First-principles data

HN(CH3)2 on clean Ir(111), associative (non-dissociative) adsorption at 0.98 nm⁻² by r²SCAN+rVV10 → shortest bond from adsorbate N to surface Ir 2.18 Å, largest change in carbon-nitrogen bond length on adsorption 0.026 Å